{"formula": "ordered As2S1.5Se1.5", "case": "sheet", "xc": "HSE06", "remark": "doubtful", "ionisation energy [eV]": 5.67}
{"formula": "epsilon-molybdenum trioxide", "case": "sheet, 3L", "xc": "r2SCAN", "ionisation energy [eV]": 8.86, "experiment": "MoO3 (Pnma): ionisation energy 9.5 eV"}
{"formula": "LiO4I", "sg": "I41/a, no. 88", "case": "sheet, 4L", "xc": "r2SCAN+D4", "ionisation energy [eV]": 8.87}
{"formula": "LuTlPI", "sg": "R3m, no. 160", "case": "sheet, 1L", "xc": "PBEsol", "remark": "doubtful", "ionisation energy [eV]": 5.31}
{"formula": "(10-10) cinnabar mercury telluride surface", "case": "6.9 Å thick film", "xc": "PBE", "ionisation energy [eV]": 4.82, "experiment": "HgTe (F-43m): ionisation energy 5.5 eV (photoelectric threshold)"}
{"formula": "InGaAl2P4", "sg": "R3m", "case": "(11-20) surface, 3.9 Å film", "xc": "PBEsol", "ionisation energy [eV]": 5.79}
{"formula": "(010) ordered AlP0.2As0.8 surface", "sg": "Cm, no. 8", "case": "8.0 Å thick film", "xc": "PBEsol+D3", "ionisation energy [eV]": 5.34}
{"formula": "(11-20) cesium oxide surface", "sg": "R-3m, no. 166", "case": "10.7 Å thick film", "xc": "PBE0@PBE", "ionisation energy [eV]": 3.59}
{"formula": "(001) triclinic ruthenium tetraphosphide surface", "case": "18.6 Å thick film", "xc": "r2SCAN", "ionisation energy [eV]": 5.23}
{"formula": "(0001) A-type lutetium oxide surface", "sg": "P-3m1, no. 164", "case": "5.7 Å thick film", "xc": "PBEsol", "ionisation energy [eV]": 6.44}
{"formula": "(11-20) SrAl2Si2 surface", "sg": "P-3m1, no. 164", "case": "8.4 Å thick film", "xc": "PBE+D4", "ionisation energy [eV]": 3.64}
{"formula": "(110) zinc-blende tin carbide surface", "sg": "F-43m, no. 216", "case": "7.1 Å layer with hydrogen surface passivation", "xc": "r2SCAN", "ionisation energy [eV]": 4.73}
{"formula": "(010) ordered Hg0.75Zn0.25Se0.5Te0.5 surface", "sg": "Cm, no. 8", "case": "4.4 Å thick film", "xc": "PBEsol", "ionisation energy [eV]": 5.25}
{"formula": "(11-20) ordered In0.6Al0.4P0.4As0.6 surface", "sg": "R3m, no. 160", "case": "6.2 Å thick film", "xc": "r2SCAN", "ionisation energy [eV]": 5.50}
{"formula": "(11-20) MgHgZnTe3 surface", "sg": "P3m1, no. 156", "case": "4.5 Å thick film", "xc": "PBEsol", "ionisation energy [eV]": 5.48}
{"formula": "(110) B1 magnesium oxide surface", "case": "10.5 Å thick film", "xc": "PBE", "ionisation energy [eV]": 4.65, "experiment": "MgO (Fm-3m): ionisation energy 6.7 eV (MIES)"}